{"compound": "MgCd2SnO4", "space_group": "Amm2", "system": "-2% uniaxial strain along [010]", "method": "optB86b-vdW", "electron effective mass [m_e]": 0.32}
{"compound": "titanium orthosilicate", "space_group": "P-3m1", "method": "DFT-LDA", "electron effective mass [m_e]": 1.22}
{"compound": "ZrPtSe4", "space_group": "P2/m", "method": "optB88-vdW", "remark": "doubtful: the gap is so narrow that the bands may be inverted", "electron effective mass [m_e]": 0.53}
{"compound": "Cd2TeSe", "space_group": "Cm", "method": "DFT (PBE)", "electron effective mass [m_e]": 0.05}